Computed values

According to MACE-MPA-0 (machine-learned potential), orthorhombic TaTiCN (Pmn2_1) has a bulk modulus B0 of 289 GPa.

According to LDA, rhombohedral aluminium monoxycarbide (Al2CO) (R-3m) has a cell volume per atom of 9.6 Å³/atom.

According to r²SCAN, AgNi5 (Pmmm) (on the lattice of AgCu5) (remark: without LO-TO splitting) has a highest phonon wavenumber at q = 0 (without LO–TO splitting) of 243 1/cm.

According to r²SCAN, GaAl5As6 (C222) has a shear sound speed (polycrystalline) of 3.389 km s⁻¹ and a Debye temperature from elastic constants of 394.7 K.

At the HSE06 level, cubic CuPtAgAl (F-43m) (remark: doubtful: the cell is unstable against strain in DFT) shows a C11 of 148.9 GPa, a C12 of 153.4 GPa and a C44 of 44.77 GPa.

According to PBEsol, cubic LiScNiPb (F-43m) (remark: doubtful) has a static dielectric constant ε0 of 31.7.

According to HSE06, CdBe4S2Se3 (Imm2) has a computed band-gap energy of 3.09 eV.

According to TPSS, AlGaN2 (P-4m2) has a cell volume per atom of 11.1 Å³/atom.

At the WC level, tetragonal Co2HfSi2 (I4/mmm) shows a near-Fermi-level density of states (DOS, window half-width ≈ 0.2 eV) of 0.501 states/eV per atom.

At the PET-MAD-S 1.6 (machine-learned potential) level, tetragonal ordered Sc0.5Al0.5N (P4/mmm) (-1.2% isotropic strain within the (001) plane) shows a cell volume per atom of 9.8 Å³/atom.

At the r²SCAN level, rhombohedral ordered In0.5Al0.5N (R-3m) (P = 3 GPa) shows a cell volume per atom of 10.3 Å³/atom.

According to MACE-MPA-0+D3(BJ) (machine-learned potential), monoclinic ditin trioxide (Sn2O3) (C2/m) (-1% isotropic strain within the (001) plane) has a cell volume per atom of 14.8 Å³/atom.